Q: What does transition-state theory on rev-vdW-DF2//r2SCAN+rVV10 give for the reaction HfCp2Cl2 → C10H9Cl2Hf* + H* (by C-H scission; HfCp2Cl2 = dichlorobis(cyclopentadienyl)hafnium) at a full inhibitor layer of butanethiol (bound by BuSH → C4H9S* + ½ H2; 6.1 per nm²), less one molecule per cell, on bare (110) face of tungsten (1.48 nm² surface unit cell, gas-phase pressure of 10 Pa) (remark: not checked against measurements; the inhibitors move aside, over an unknown barrier; the reference layer relaxed to a lower form; with estimated vibrations)?
A: The Ea(from adsorbed state, 250 °C) in the Arrhenius rate law is 2.62 eV, the log10 of the surface reaction rate constant relative to the adsorbed state, k in s⁻¹, T = 250 °C is -13.2, the base-10 logarithm of the reverse rate coefficient in s⁻¹ at 250 °C is 5.4 and the log10 of the reactive sticking coefficient at 250 °C is -26.6.

Task: estimate the transition-state theory on rev-vdW-DF2//r2SCAN+rVV10 result for the reaction Ru(chd)(CO)3 → C9H7O3Ru* + H* (by C-H scission, on the surface's metal atoms; Ru(chd)(CO)3 = tricarbonyl(1,3-cyclohexadiene)ruthenium) at a full inhibitor layer of ethanol (bound by EtOH → C2H5O* + ½ H2; 6.7 per nm²) on bare TiN(100) slab (1.78 nm² surface unit cell, gas-phase pressure of 10 Pa) (remark: not checked against measurements; from a constrained structure, not a true saddle; its electronic state is in doubt; with estimated vibrations).
Answer: Ea(from adsorbed state, 250 °C) in the Arrhenius rate law 3.52 eV and log10 of the surface reaction rate constant relative to the adsorbed state, k in s⁻¹, T = 250 °C -21.6

Task: estimate the transition-state theory on r2SCAN+rVV10 result for the reaction Ru(PhEt)* + H2 → Ru(H2)* + PhEt on amorphous MoO3 with 4.1 OH per nm² (a model of molybdenum's native oxide), carrying the product of Ru(PhEt)(Et-chd) → Ru(PhEt)* + Et-chd (1.46 nm² surface unit cell, gas-phase pressure of 10 Pa) (remark: not checked against measurements; a lower path may exist; a structure isn't fully relaxed; from a constrained structure, not a true saddle; includes a rearrangement of the surface; its electronic state is in doubt; one patch of a glass that a learned potential made; the precursor's own reaction is doubtful; with estimated vibrations).
Answer: Ea(from adsorbed state, 250 °C) in the Arrhenius rate law 0.89 eV, log10 of the prefactor of the reaction from the adsorbed state in s⁻¹ at 250 °C 14.5 and log10 of the surface reaction rate constant relative to the adsorbed state, k in s⁻¹, T = 250 °C 6.0

Task: estimate the transition-state theory on rev-vdW-DF2//r2SCAN+rVV10 result for the reaction C6H15Si* + H2 → C6H16Si + H* at a full inhibitor layer of butyl(dimethylamino)dimethylsilane (bound by SiMe2(nBu)(NMe2) + H* → SiC6H15* + C2H7N; 2.1 per nm²) on amorphous SiO₂ film surface with an areal OH density of 4.1/nm² (1.45 nm² surface unit cell, gas-phase pressure of 10 Pa) (remark: r2SCAN+rVV10 missed its lab check on layers' densities and losses; one patch of a glass that a learned potential made; the slab has a lower form).
Answer: Ea(from adsorbed state, 250 °C) in the Arrhenius rate law 2.41 eV, log10 of the surface reaction rate constant relative to the adsorbed state, k in s⁻¹, T = 250 °C -11.9, base-10 logarithm of the reverse rate coefficient in s⁻¹ at 250 °C 0.8 and log10 of the reactive sticking coefficient at 250 °C -26.8

Q: What does transition-state theory on optB88-vdW//r2SCAN+rVV10 give for the reaction [C4H9S]* + MoCl5 → Cl* + [C4H9S]MoCl4 at a full inhibitor layer of butanethiol (bound by BuSH + F* → C4H9S* + HF; 4.2 per nm²), less one molecule per cell, on amorphous HfO2 with 6.7 F per nm² (1.19 nm² cell, gas at 10 Pa) (remark: not checked against measurements; from a constrained structure, not a true saddle; one patch of a glass that a learned potential made; the slab has a lower form; the top may be a constrained point on the way into the layer; with estimated vibrations)?
A: The Ea(from adsorbed state, 400 °C) in the Arrhenius rate law is 0.62 eV, the log10 of the surface reaction rate constant relative to the adsorbed state, k in s⁻¹, T = 400 °C is 8.6, the base-10 logarithm of the reverse rate coefficient in s⁻¹ at 400 °C is 7.5 and the log10 of the reactive sticking coefficient at 400 °C is -1.7.

Task: estimate the transition-state theory on rev-vdW-DF2//r2SCAN+rVV10 result for the reaction CCTBA → C12H9Co2O6* + H* (by C-H scission; CCTBA = dicobalt hexacarbonyl tert-butylacetylene) at a full inhibitor layer of (dimethylamino)trimethylsilane (bound by SiMe3(NMe2) → SiC5H14N* + ½ H2; 1.9 per nm²), less one molecule per cell, on bare (0001) face of ruthenium (1.57 nm² surface unit cell, gas-phase pressure of 10 Pa) (remark: not checked against measurements; an unconfirmed saddle; with estimated vibrations).
Answer: Ea(from adsorbed state, 250 °C) in the Arrhenius rate law 0.15 eV, log10 of the surface reaction rate constant relative to the adsorbed state, k in s⁻¹, T = 250 °C 11.6, base-10 logarithm of the reverse rate coefficient in s⁻¹ at 250 °C 7.2 and log10 of the reactive sticking coefficient at 250 °C 0.0

Q: What does transition-state theory on rev-vdW-DF2//r2SCAN+rVV10 give for the reaction Si2H6 → SiH2(SiH3)* + H* on clean Ge(100)-p(2×2) with buckled dimers (1.28 nm² surface unit cell, gas-phase pressure of 10 Pa) (remark: this method missed its lab check on sticking probabilities; a lower path may exist)?
A: The Ea(from adsorbed state, 250 °C) in the Arrhenius rate law is 0.47 eV, the log10 of the surface reaction rate constant relative to the adsorbed state, k in s⁻¹, T = 250 °C is 6.8, the base-10 logarithm of the reverse rate coefficient in s⁻¹ at 250 °C is 0.7 and the log10 of the one-way (forward) rate per site in s⁻¹ at 250 °C, with no reverse reaction is -0.6.

Task: estimate the transition-state theory on optB88-vdW//r2SCAN+rVV10 result for the reaction Ru(chd)(CO)3 → Ru(chd)(CO)2* + CO* (Ru(chd)(CO)3 = tricarbonyl(1,3-cyclohexadiene)ruthenium) at a full inhibitor layer of acetylacetone (enol) (bound by Hacac → C5H7O2* + ½ H2; 2.7 per nm²), less one molecule per cell, on bare (111) face of copper (1.48 nm² surface unit cell, gas-phase pressure of 10 Pa) (remark: not checked against measurements; the inhibitors move aside, over an unknown barrier; with estimated vibrations).
Answer: Ea(from adsorbed state, 250 °C) in the Arrhenius rate law 0.70 eV, log10 of the surface reaction rate constant relative to the adsorbed state, k in s⁻¹, T = 250 °C 4.7, base-10 logarithm of the reverse rate coefficient in s⁻¹ at 250 °C 4.9 and log10 of the one-way (forward) rate per site in s⁻¹ at 250 °C, with no reverse reaction 2.0

Q: What does transition-state theory on rev-vdW-DF2//r2SCAN+rVV10 give for the reaction Ru(EtCp)2 → C14H17Ru* + H* (by C-H scission, on the surface's metal atoms; Ru(EtCp)2 = bis(ethylcyclopentadienyl)ruthenium) at a full inhibitor layer of aniline (bound by aniline → C6H6N* + ½ H2; 3.9 per nm²), less one molecule per cell, on (2×1)-O/Mo(110) with 1/2 ML of O at 3-fold sites (1.82 nm² surface unit cell, gas-phase pressure of 10 Pa) (remark: not checked against measurements; with estimated vibrations)?
A: The Ea(from adsorbed state, 250 °C) in the Arrhenius rate law is 1.34 eV, the log10 of the surface reaction rate constant relative to the adsorbed state, k in s⁻¹, T = 250 °C is 0.6, the base-10 logarithm of the reverse rate coefficient in s⁻¹ at 250 °C is 6.5 and the log10 of the reactive sticking coefficient at 250 °C is -12.8.

Q: What does transition-state theory on optB88-vdW//r2SCAN+rVV10 give for the reaction O-H* + HfCl4 → O-HfCl3* + HCl at a full inhibitor layer of bis(dimethylamino)dimethylsilane (bound by SiMe2(NMe2)2 + H* → SiC4H12N* + C2H7N; 1.4 per nm²), less one molecule per cell, on Cu2O(100) with 5.6 bridging OH per nm² (a model of copper's native oxide) (1.43 nm² cell, gas at 10 Pa) (remark: not checked against measurements; from a constrained structure, not a true saddle; the true top may be higher; with estimated vibrations)?
A: The Ea(from adsorbed state, 250 °C) in the Arrhenius rate law is 0.64 eV, the log10 of the surface reaction rate constant relative to the adsorbed state, k in s⁻¹, T = 250 °C is 7.0 and the log10 of the reactive sticking coefficient at 250 °C is 0.0.